an O vacancy with added Cl near the interface of Si4O5N2 on Si(001), 0.3 Å into the amorphous Si4O5N2 from interface 1
functional: HISS
remark: one site in one model; its depth differs with its charge; not checked against measurements
binding energy (positive if bound) relative to a free Cl atom (charge 0 before and after): 2.01 eV
binding energy (positive if bound) relative to a free Cl atom (Fermi level at mid-gap of Si): 2.01 eV

α-GaN, hydrogen-phosphorus pair (Hᵢ–P(N)), total spin moment of 1 μB in the 0 charge state and 0 μB in the -1 charge state, with a metastable structure in the -1 charge state
functional: hybrid DFT (HSE06)
remark: one charge is never the lowest (negative U); such barriers missed their lab check, and real ones can be far lower
classical capture barrier from the configuration-coordinate curves (electron capture at charge 0): 0.05 eV
Marcus capture barrier (electron capture at charge 0): 0.03 eV
classical capture barrier from the configuration-coordinate curves (hole capture at charge -1): 1.36 eV
Marcus capture barrier (hole capture at charge -1): 0.30 eV

XeF₂ on pristine cubic (bixbyite) In₂O₃(111), adsorbed as the whole molecule, 0.56 per square nanometre
functional: rev-vdW-DF2//r2SCAN+rVV10
remark: not checked against measurements; at best metastable, as a reacted form is lower in r2SCAN+rVV10
adsorption energy (negative if bound): -0.73 eV

Si₀.₅Ge₀.₅(100)-p(2×2) (clean, asymmetric-dimer model), O atom (bonded to H and C, and to Si of the surface) of intact adsorbed EtOH, coverage 0.82 × 10¹⁴ cm⁻²
functional: PBEsol ΔSCF on r2SCAN+rVV10 geometries
remark: not checked against measurements; one random arrangement of the alloy
core-level O 1s binding-energy shift (relative to O bonded to H and C in gaseous EtOH): 0.63 eV

Al₀.₂₅Ga₀.₇₅N with SiO₂ films on its polar faces, Al atom (bonded to 4 N at 1.87 to 1.89 Å; 1.9 Å from the defect's centre; 1.4 Å into the Al0.25Ga0.75N from the interface at the N face (000-1) of Al0.25Ga0.75N) at an N dangling bond (backed by two Al and one Ga) (charge 0; spin moment 1 μB; 1.0 Å into the Al0.25Ga0.75N from the interface at the N face (000-1) of Al0.25Ga0.75N) in a stack
functional: HSE06 ΔSCF
remark: atoms' shifts narrowly missed their lab check; one small model of the interface; the mean of any spin-split line; the frozen core made Al's shifts 12% off in test molecules
core-level Al 2p binding-energy shift (relative to the same atom without the defect): -0.02 eV

reaction ZrCp2Cl2* + AlH3* → ZrCp2Cl* + AlH3Cl* on Al-terminated D023-ZrAl3(110)
functional: optB88-vdW//rev-vdW-DF2
remark: the same calculation in rev-vdW-DF2 missed its lab check
activation barrier from the separately adsorbed reactants: 0.63 eV

Si [P6₃/mmc], hexagonal-diamond structure, in tension along [0001], other stresses relaxed
functional: DFT-PBEsol
true tensile stress (at 15% tensile strain): 19.8 GPa
true tensile stress (at 17.5% tensile strain): 20.4 GPa
true tensile stress (at 20% tensile strain): 20.4 GPa
true tensile stress (at 22.5% tensile strain): 19.8 GPa

wurtzite BeO [P63mc], Cl migration by the vacancy mechanism, path: the lowest for long-range travel within one plane, on O's site, paired with a vacancy of O, charge +3
functional: DFT-PBEsol
remark: the pair may not be bound; a rival form or path lies close; not checked against measurements
migration volume (positive if pressure raises the barrier): 2.3 Å³
slope of the migration barrier with tensile biaxial strain in the (001) plane: -67 meV/%
slope of the migration barrier with tensile strain under uniaxial stress along [100] (minimum over orientations): -47 meV/%
slope of the migration barrier with tensile strain under uniaxial stress along [100] (maximum over orientations): 20 meV/%

Ti diffusion along the (21-31) twin boundary in hcp Ru
functional: RPBE
remark: the same calculation in r2SCAN missed its lab check
energy of the substitutional Ti above the most stable state of Ti there: 0.00 eV
energy of the pair of substitutional Ti and a vacancy on Ru sites above the most stable state of Ti there: 0.89 eV
energy of the Ti interstitial or interstitialcy above the most stable state of Ti there: 1.34 eV

Al₄Sb₃As [P-43m], iodine replacing antimony (ISb), ordered alloy
functional: hybrid DFT (HSE06)
remark: spin-orbit coupling matters here, and is left out; a charge may not be stable
transition level above valence band (+2/+1): 1.17 eV
transition level below conduction band (+2/+1): 0.26 eV
transition level above valence band (+1/0): 1.19 eV
transition level below conduction band (+1/0): 0.24 eV

the product complex of the gas-phase protolysis IrF6 + CH3C(O)OH → Ir(CH3C(O)O)F5 + HF, quartet
functional: ωB97X-D3(BJ)
entropy at 298 K and 1 bar relative to the separated reactants: -123.6 J/(mol K)
total Hirshfeld charge on the first reactant's atoms: -0.48 e
net spin population on the first reactant's atoms: 2.01

alpha-quartz SiO2 [P3221], Zr on Si's site next to interstitial F, charge 0, spin 1/2, about C1 symmetry, nucleus: F with 1 O at 2.05 Å, 1 Zr at 2.07 Å and 1 Si at 2.34 Å, part of the defect, 2.05 Å from the atom with the most spin
functional: DD-PBE0 on HSE06 geometries
isotropic ¹⁹F hyperfine coupling a: 374 MHz
axial ¹⁹F hyperfine coupling b (A∥ = a + 2b): 380 MHz
net spin on the atom (in its Voronoi cell): 0.182 electrons

Ga₃AlP₄ [P-43m], platinum replacing gallium (PtGa), ordered alloy
functional: G0W0@r2SCAN + r2SCAN relaxation energies
remark: spin-orbit coupling matters here, and is left out; less sure for a partly filled d or f shell; a charge may not be stable; not converged with the cell's size; not checked against measurements
transition level above valence band (-2/-3): 2.41 eV

silicon dangling bond back-bonded to three silicon atoms near the interface of HfSiO₄ with Si(001), 0.5 Å into the Si from interface 2, the lower (001) face of Si against HfSiO4, total charge 0, reaction: Si-H + H′2 → Si-H′ + HH′
functional: HSE06 + transition-state theory with a kT/h prefactor
remark: one path at one site in one model; this method missed its lab check
log10 of the zero-point-corrected forward rate per second (at 125 °C): -17.6
log10 of the zero-point-corrected forward rate per second (at 400 °C): -4.9
log10 of the zero-point-corrected reverse rate per second (at 125 °C): -18.1
log10 of the zero-point-corrected reverse rate per second (at 400 °C): -5.2

β-Si3N4(0001) with 6.0 NH2 and 6.0 NH per nm², reaction N-SiHCl2* + NH2 → N-SiHCl(NH2)* + Cl (ligand's substitution by a radical; following N-H* + SiHCl3 → N-SiHCl2* + HCl; the grafted Si is bonded to one NH of the surface), 1.50 nm² cell
functional: r2SCAN+rVV10
remark: an electron probably moves on adsorption; the surface has already gained unpaired spins
zero-point correction to the activation barrier (from the adsorbed state): -0.08 eV
zero-point correction to the adsorption energy before reaction: 0.20 eV

initially bare α-Al2O3(1-102), after replacing 1.6 O per nm² by 2 Br each, removal of one surface atom as AlBr3(g), 1.22 nm² cell
functional: HSE06//r2SCAN+rVV10
remark: not checked against measurements; a rebuilt layer, which a real surface needn't reach; an upper bound
removal energy (at the easiest site found, with any ligands taken from the surface): 3.44 eV

amorphous form of Ga₂O₃, Ga atom (bonded to 5 O; 3.50 Å from the defect) at interstitial H (charge -1; as H on metal; nearest metals Ga at 1.6 Å, Ga at 2.8 Å, Ga at 2.9 Å, Ga at 3.0 Å and Ga at 3.2 Å)
functional: DFT (r2SCAN)
remark: not checked against measurements; a learned potential made the glass; usually not the lowest form at this charge; without the cell's charged background, about 0.2 eV higher per unit of positive charge; with the core hole its sign may differ
initial-state Ga 1s binding-energy shift (relative to its element's mean in the defect-free film): 0.14 eV
initial-state Ga 1s binding-energy shift (relative to the same atom without the defect): -0.28 eV

fluorinated anatase TiO2(101), with 10.3 F per nm², reaction Ti* + 4 F* + 3 HCOOH(g) → Ti vacancy + TiF(HCOO)3(g) + 3 HF(g) at a top Ti atom (originally bonded to 4 O and 2 F), 1.16 nm² cell
functional: rev-vdW-DF2//r2SCAN+rVV10
remark: r2SCAN+rVV10 missed its lab check on which materials etch
overall reaction energy per atom removed: 4.08 eV

wurtzite GaN with Mg on 16.7% of the cation sites and Hf on 16.7% of the cation sites, (0001) film at 0% biaxial strain, one quasi-random Ga32Mg8Hf8N48 cell, uniform polarization reversal through the layered hexagonal structure
functional: r2SCAN+rVV10
remark: not checked against measurements
switching barrier: 344.3 meV per formula unit
energy of the reversed state relative to the start, with the dopants left in place: -1.3 meV per formula unit
spontaneous polarization (half the charge switched along c): 120.6 μC/cm²

H-free a-SiO_xC_y with 9 at.% C (cell composition Si₄₂C₁₀O₆₄), reaction Si-O + CH3OH → Si-OCH3 + H-O of one molecule with one Si-O bond, representative scissile bond of 1.63 Å, attacked Si center 4-fold coordinated by O, departing O 2-fold by Si with a bond angle of 134°
functional: r2SCAN+rVV10
remark: the glass is a bond-switching model
zero-point correction to the energy of the molecule beside the bond before it reacts (relative to the free gas and the empty glass): 0.06 eV
zero-point correction to the transition-state energy (relative to the free gas and the empty glass): -0.01 eV
zero-point correction to the reaction energy (from the free gas and the empty glass): 0.10 eV

pristine Ir(111), Ti atom (bonded to 4 O, and to Ir of the surface) of intact adsorbed Ti(OMe)4, coverage 0.98 × 10¹⁴ cm⁻²
functional: r2SCAN+rVV10
shortest bond length Ti-O: 1.80 Å
longest bond length Ti-O: 2.03 Å
bond length Ti-Ir (to the surface): 2.43 Å
height above the adsorbate-free surface's top heavy atom: 2.2 Å

LiTaO3 [R3c], cleavage through a sheet of interstitial H in the (01-12) plane, LiNbO3-type structure, 7.12 H per nm² or 2 per primitive cell of the plane, neutral cell, cut between atomic planes 1.03 Å apart, with Li outermost on one side and O on the other
functional: PBEsol on rescaled r2SCAN geometries
remark: not checked against measurements; may depend on the slab's thickness
change in the relaxed work of separation per H atom (its segregation energy from the crystal to the new surface, negative if it embrittles): -1.01 eV
relative change in the relaxed work of separation (from the pure crystal's): -57.7 %
relaxed work of separation (both faces together): 0.847 J/m²

pristine Cu(111), surface Cu atom (bonded to H and 9 Cu, and to Si of the adsorbate; 0.1 Å above the adsorbate-free surface's top heavy atom) beside the adsorbed product of the step SiH3(NiPr2) → SiH3* + NiPr2*, coverage 1.14 × 10¹⁴ cm⁻²
functional: r2SCAN on r2SCAN+rVV10 geometries
remark: the product may have lower forms
Bader charge of Cu (ground state): 0.06 e
Bader charge of Cu (with the core hole, counting its charge): 0.57 e

a-In-Zn-O (cation ratio In:Zn = 2:1), 48 In atoms, non-defective cell, melt-quench realization 6
functional: LAK on r2SCAN geometries
remark: such values missed their lab check, which had only other elements; a learned potential made the glass
mean size of the quadrupole coupling C_Q of ¹¹⁵In (over all): 183 MHz
mean size of the quadrupole coupling C_Q of ¹¹⁵In (over the 18 bonded to 5 O): 169 MHz
mean size of the quadrupole coupling C_Q of ¹¹⁵In (over the 28 bonded to 6 O): 193 MHz